Task: estimate the PW91 result for marcasite-type RuAs2.
Answer: lowest zone-centre optic mode frequency (negative when imaginary) 125.1 cm⁻¹